Computed values

Compound; Space group; Theory; Bulk modulus [GPa]
Rh8CoNi; P2/m; GGA-PBEsol; 278
tetragonal SiS2; -; GGA-PBEsol; 27
Ni5PtB6; Cm; PET-OMat-S (machine-learned potential); 188
MgYAg2Si2; P-3m1; GGA-PBEsol; 92